Calculations on NaLiCd2I6 (space group Cm) with PET-MAD-S 1.6 (machine-learned potential) yield a lowest optical phonon at the zone centre (negative if imaginary) of 19.95 cm⁻¹.